Simulation summary

Compound; Space group; Case; Functional; Remark; Result
3C-gallium(III) phosphide; -; vacancy-H pair (V_{P}–Hᵢ), lowest-energy configuration for each charge state; HSE06 hybrid DFT; not checked against measurements; "relaxation volume (charge -1, Fermi level at the valence band top) -10.7 Å³; relaxation volume (charge -1, Fermi level at the conduction band bottom) -7.6 Å³; slope of the formation energy with tensile biaxial strain in the (001) plane (charge -1, Fermi level at the valence band top, minimum over orientations) 13 meV/%; slope of the formation energy with tensile biaxial strain in the (001) plane (charge -1, Fermi level at the valence band top, maximum over orientations) 175 meV/%; slope of the formation energy with tensile strain under uniaxial stress along [110] (charge -1, Fermi level at the valence band top, minimum over orientations) -15 meV/%; slope of the formation energy with tensile strain under uniaxial stress along [110] (charge -1, Fermi level at the valence band top, maximum over orientations) 160 meV/%"
InGaZnO4; P2/m; N on O's site next to N on O's site, with its cations ordered, in its lowest form at each charge; HSE06 hybrid DFT; "the spin is unsure; not checked against measurements"; "relaxation volume (charge +2, Fermi level at the valence band top) 13.4 Å³; relaxation volume (charge +2, Fermi level at the conduction band bottom) 20.8 Å³"
MnP-type NiSi; Pnma; B on Si's site; RPBE; not checked against measurements; "relaxation volume -6.8 Å³; slope of the formation energy with tensile biaxial strain in the (001) plane 126 meV/%; slope of the formation energy with tensile strain under uniaxial stress along [100] -4 meV/%"
Al; Fm-3m; Ta on Al's site; RPBE; the same calculation in PBEsol missed its lab check; "relaxation volume 0.0 Å³; slope of the formation energy with tensile biaxial strain in the (111) plane 0 meV/%; slope of the formation energy with tensile strain under uniaxial stress along [100] 0 meV/%"
monoclinic Cu-Al compound CuAl; C2/m, No. 12; Ti substituting for Cu, Cu site, Wyckoff position 4i, nearest neighbor Al at 2.38 Å, β = 125°; r2SCAN meta-GGA; -; "relaxation volume (240-site supercell) 11.0 Å³; distance from the defect atom to the nearest Al atom 2.52 Å; displacement of the Ti defect atom from the center of its site 0.33 Å; Bader charge of the Ti defect atom 0.90 e"
W; Im-3m; interstitial C, most stable site, C next to 6 W; r2SCAN meta-GGA; rough, from a coarse k-mesh; relaxation volume 8.5 Å³
zinc blende gallium(III) arsenide; -; N-H pair (N_{As}–Hᵢ), lowest-energy configuration for each charge state; HSE06 hybrid DFT; -; "relaxation volume (charge 0) -11.3 Å³; slope of the formation energy with tensile biaxial strain in the (001) plane (charge 0) 58 meV/%; slope of the formation energy with tensile strain under uniaxial stress along [110] (charge 0, minimum over orientations) -18 meV/%; slope of the formation energy with tensile strain under uniaxial stress along [110] (charge 0, maximum over orientations) 75 meV/%"
CuAl2; I4/mcm; Ti on Al's site; r2SCAN meta-GGA; -; "relaxation volume (192-site supercell) 0.5 Å³; distance from the defect atom to the nearest Cu atom 2.66 Å; displacement of the Ti defect atom from the center of its site 0.15 Å; Bader charge of the Ti defect atom 1.14 e"
monoclinic HfO2; P21/c; interstitial Sn, in the lowest form on its migration path; DFT (PBEsol); "a rival form or path lies close; not checked against measurements"; "relaxation volume (charge +4, Fermi level at the valence band top) 13.5 Å³; relaxation volume (charge +4, Fermi level at the conduction band bottom) 19.5 Å³"
sinoite (disilicon dinitride oxide); -; Co substituting for Si, lowest-energy configuration for each charge state; HSE06 hybrid DFT; not checked against measurements; relaxation volume (charge 0) 6.7 Å³
monoclinic ordered Hf₀.₅Zr₀.₅O₂; Pc, No. 7; W-H pair (W_{Hf}–Hᵢ), ordered alloy, lowest-energy configuration for each charge state; DD-r²SCAN; not checked against measurements; "relaxation volume (charge -1, Fermi level at the valence band top) 3.2 Å³; relaxation volume (charge -1, Fermi level at the conduction band bottom) 1.1 Å³"
diamond cubic Si; Fd-3m; B on Si's site next to interstitial Co, in its lowest form at each charge; r2SCAN meta-GGA; -; "relaxation volume (charge 0) -14.4 Å³; slope of the formation energy with tensile biaxial strain in the (001) plane (charge 0) 110 meV/%; slope of the formation energy with tensile strain under uniaxial stress along [110] (charge 0, minimum over orientations) 40 meV/%; slope of the formation energy with tensile strain under uniaxial stress along [110] (charge 0, maximum over orientations) 63 meV/%"
alpha-quartz silicon dioxide; -; C-F pair (C_{Si}–F_{O}), lowest-energy configuration for each charge state; r2SCAN meta-GGA; not checked against measurements; "relaxation volume (charge +1, Fermi level at the valence band top) -16.1 Å³; relaxation volume (charge +1, Fermi level at the conduction band bottom) -1.2 Å³; slope of the formation energy with tensile biaxial strain in the (001) plane (charge +1, Fermi level at the valence band top) 81 meV/%; slope of the formation energy with tensile strain under uniaxial stress along [100] (charge +1, Fermi level at the valence band top, minimum over orientations) 14 meV/%; slope of the formation energy with tensile strain under uniaxial stress along [100] (charge +1, Fermi level at the valence band top, maximum over orientations) 72 meV/%"
β-Ga2O3; C2/m; Mg on Ga's site next to interstitial H, in its lowest form at each charge; HSEsol; not checked against measurements; "relaxation volume (charge 0) 4.1 Å³; slope of the formation energy with tensile biaxial strain in the (001) plane (charge 0) -91 meV/%; slope of the formation energy with tensile strain under uniaxial stress along [100] (charge 0) -45 meV/%"
NiSi2; Fm-3m; B on Si's site; r2SCAN meta-GGA; not checked against measurements; "relaxation volume -8.3 Å³; slope of the formation energy with tensile biaxial strain in the (001) plane 51 meV/%; slope of the formation energy with tensile strain under uniaxial stress along [100] 15 meV/%"
cubic carbon; Fd3̄m, No. 227; N-Si pair (N_{C}–Si_{C}), lowest-energy configuration for each charge state; r2SCAN meta-GGA; -; "relaxation volume (charge 0) 10.4 Å³; slope of the formation energy with tensile biaxial strain in the (001) plane (charge 0, minimum over orientations) -562 meV/%; slope of the formation energy with tensile biaxial strain in the (001) plane (charge 0, maximum over orientations) -439 meV/%; slope of the formation energy with tensile strain under uniaxial stress along [110] (charge 0, minimum over orientations) -365 meV/%; slope of the formation energy with tensile strain under uniaxial stress along [110] (charge 0, maximum over orientations) -186 meV/%"
orthorhombic Zr-Al compound ZrAl; Cmcm, No. 63; Zr self-interstitial, after kicking one aluminum atom out of its site; r2SCAN meta-GGA; "may depend on the cell's size; another form may be the real one"; "relaxation volume (192-site supercell) 28.2 Å³; distance from the defect atom to the nearest Al atom 2.81 Å"
hexagonal Al-Y compound Al₃Y; P6₃/mmc, No. 194; interstitial O; r2SCAN meta-GGA; -; "relaxation volume (288-site supercell) 2.9 Å³; distance from the defect atom to the nearest Al atom 1.83 Å"
Mo3Si; Pm-3n; Cl on Si's site; r2SCAN meta-GGA; -; "relaxation volume (216-site supercell) 4.6 Å³; distance from the defect atom to the nearest Mo atom 2.49 Å; displacement of the Cl defect atom from the center of its site 0.42 Å; Bader charge of the Cl defect atom -0.82 e"
δ-titanium mononitride; -; Zn substituting for Ti; r2SCAN meta-GGA; not checked against measurements; "relaxation volume 0.8 Å³; slope of the formation energy with tensile biaxial strain in the (001) plane -23 meV/%; slope of the formation energy with tensile strain under uniaxial stress along [100] -9 meV/%"
CsCl-type ruthenium aluminide; -; Au substituting for Al; DFT (PBEsol); not checked against measurements; "relaxation volume 4.7 Å³; slope of the formation energy with tensile biaxial strain in the (001) plane -67 meV/%; slope of the formation energy with tensile strain under uniaxial stress along [100] -23 meV/%"
rutile germania; -; interstitial Na, in the lowest-energy configuration along its migration path; DFT (PBEsol); not checked against measurements; "relaxation volume (charge +1, Fermi level at the valence band top) 13.5 Å³; relaxation volume (charge +1, Fermi level at the conduction band bottom) 21.8 Å³"
zinc-blende SiGe; F-43m; interstitial Cr, an ordered alloy, in its lowest form at each charge; r2SCAN meta-GGA; not checked against measurements; "relaxation volume (charge +1, Fermi level at the valence band top) 10.9 Å³; relaxation volume (charge +1, Fermi level at the conduction band bottom) 8.1 Å³; slope of the formation energy with tensile biaxial strain in the (001) plane (charge +1, Fermi level at the valence band top) -74 meV/%; slope of the formation energy with tensile strain under uniaxial stress along [110] (charge +1, Fermi level at the valence band top) -36 meV/%"
alpha-aluminum oxide; -; Co substituting for Al, lowest-energy configuration for each charge state; DD-r²SCAN; not checked against measurements; "relaxation volume (charge 0) 0.6 Å³; slope of the formation energy with tensile biaxial strain in the (001) plane (charge 0) -17 meV/%; slope of the formation energy with tensile strain under uniaxial stress along [100] (charge 0) -6 meV/%"
A-lanthana; -; interstitial Na, in the lowest-energy configuration along its migration path; r2SCAN meta-GGA; not checked against measurements; "relaxation volume (charge +1, Fermi level at the valence band top) 6.7 Å³; relaxation volume (charge +1, Fermi level at the conduction band bottom) 7.0 Å³"
orthorhombic rhodium silicide (Rh₂Si); Pnma, No. 62; off-center N_Rh, Rh 4c site with nearest-neighbor Si at 2.39 Å; r2SCAN meta-GGA; -; "relaxation volume (192-site supercell) 0.4 Å³; distance from the defect atom to the nearest Si atom 1.75 Å; displacement of the N defect atom from the center of its site 1.09 Å; Bader charge of the N defect atom -1.75 e"
YSi; Cmcm; interstitial Cl; r2SCAN meta-GGA; -; "relaxation volume (192-site supercell) 23.2 Å³; distance from the defect atom to the nearest Y atom 2.52 Å; Bader charge of the Cl defect atom -0.98 e"
germanium-I; -; interstitial W, in the lowest-energy configuration along its migration path; HSE06 hybrid DFT; "a rival form or path lies close; the same calculation in r2SCAN missed its lab check"; relaxation volume (charge 0) 7.4 Å³
BN; F-43m; C on N's site, in its lowest form at each charge; DD-r²SCAN; not checked against measurements; "relaxation volume (charge 0) 2.3 Å³; slope of the formation energy with tensile biaxial strain in the (001) plane (charge 0) -91 meV/%; slope of the formation energy with tensile strain under uniaxial stress along [110] (charge 0, minimum over orientations) -57 meV/%; slope of the formation energy with tensile strain under uniaxial stress along [110] (charge 0, maximum over orientations) -35 meV/%"
wurtzite gallium(III) nitride; P6₃mc, No. 186; B-N pair (B_{Ga}–Nᵢ), lowest-energy configuration for each charge state; r2SCAN meta-GGA; not checked against measurements; "relaxation volume (charge -1, Fermi level at the valence band top) -0.9 Å³; relaxation volume (charge -1, Fermi level at the conduction band bottom) -6.6 Å³; slope of the formation energy with tensile biaxial strain in the (001) plane (charge -1, Fermi level at the valence band top) -43 meV/%; slope of the formation energy with tensile strain under uniaxial stress along [100] (charge -1, Fermi level at the valence band top, minimum over orientations) -74 meV/%; slope of the formation energy with tensile strain under uniaxial stress along [100] (charge -1, Fermi level at the valence band top, maximum over orientations) 105 meV/%"
gallium antimonide-I; -; H-H pair (Hᵢ–Hᵢ), lowest-energy configuration for each charge state; DD-r²SCAN; not checked against measurements; "relaxation volume (charge 0) 7.0 Å³; slope of the formation energy with tensile biaxial strain in the (001) plane (charge 0) -28 meV/%; slope of the formation energy with tensile strain under uniaxial stress along [110] (charge 0) -13 meV/%"
monoclinic zirconium dioxide; -; As substituting for O, lowest-energy configuration for each charge state; DD-r²SCAN; not checked against measurements; "relaxation volume (charge -1, Fermi level at the valence band top) 5.4 Å³; relaxation volume (charge -1, Fermi level at the conduction band bottom) 5.1 Å³; slope of the formation energy with tensile biaxial strain in the (001) plane (charge -1, Fermi level at the valence band top) -395 meV/%; slope of the formation energy with tensile strain under uniaxial stress along [100] (charge -1, Fermi level at the valence band top) -49 meV/%"